Computed values

In$_3$Mg$_2$MnS$_8$ in R-3m by LDA -> density of electronic states g(E) within roughly 0.4 eV on either side of the Fermi level 0.313 states/eV per atom, spin polarisation in the vicinity of the Fermi level -66.09 %, highest spin moment of any atom 2.130 μ_B
Ga$_6$Ta$_5$ in Cmmm by r2SCAN -> density of electronic states g(E) within roughly 0.4 eV on either side of the Fermi level 0.410 states/eV per atom
Hf9Ni11 in I4/m, at 2 GPa by HSE12s -> density of electronic states g(E) within roughly 0.4 eV on either side of the Fermi level 0.458 states/eV per atom
AsAuSb in P2$_1$3, P = 2 GPa by HSE06 -> density of electronic states g(E) within roughly 0.4 eV on either side of the Fermi level 0.334 states/eV per atom